Calculated properties

TlCu2SnCl8 (space group No. 2) by r2SCAN+rVV10 shifted to the HSE06 gap → theoretical absorption threshold measured from the band-gap energy 0.03 eV, energy at which direct absorption first reaches 10 per micrometre 1.10 eV, coefficient of direct absorption for 589 nm light 1.1 per μm, ideal solar cell efficiency η (thickness L = 0.5 μm, direct absorption) 24.7 %